Simulation summary

We ran r2SCAN on the (01-15) surface plane of Y2Ni2Se in #166 and found that its WF is 3.39 eV.
We ran r2SCAN on AgZn2InSe4 in I-42m and found that its ΔHf is -0.68 eV per atom.
When Sc3CO2 in #71 is calculated with linear response in r²SCAN, the electron-phonon coupling strength is 0.29.
When Ca4MnO5 in #166 is calculated with r2SCAN, the K0 is 125 GPa.